When the copper platinum oxide CuPtO4 (No. 109) is calculated with HSE06, the largest unsigned sphere-projected magnetic moment among copper sites is 1.06 Bohr magnetons, the largest unsigned sphere-projected magnetic moment among platinum sites is 0.32 Bohr magnetons and the largest unsigned sphere-projected magnetic moment among oxygen sites is 0.28 Bohr magnetons.